Computed values

formula	case	functional	remark	ground-state q$_{Bader}$(Ir) [e]	net Bader charge of the core-ionized iridium atom, core-hole charge included [e]
Ir(111)-(2×2)-O (θ = 1/4, fcc sites)	surface Ir atom (bonded to 9 Ir, and to C of the adsorbate; 1.1 Å below the adsorbate-free surface's top heavy atom) beside the adsorbed product of the step Ru(EtCp)2 → C14H17Ru* + H* (Ru(EtCp)2 dissociates at a C-H bond of an ethyl's CH3), coverage 0.98 per nm²	r2SCAN on r2SCAN+rVV10 geometries	the product may have lower forms	0.08	-0.10